We ran r²SCAN+rVV10 on one Kr atom in InGaZnO₄ (amorphous) (at one cell's bottleneck, in a ring of 3 Ga, 2 In, 1 Zn and 6 O atoms, centred 0.95 Å from the nearest atom of the undisturbed glass, closest contact Kr to Zn 2.45 Å, at the transition state) (remark: a learned potential made the glass; bonds of the glass change; one of the path's saddles is unconfirmed, so the barrier may be too low; a lower path may be missing) and found that its Kr Bader charge is 0.02 e, its maximum atomic displacement of the glass is 1.57 Å and its strain energy E_strain of the host glass is 2.74 eV.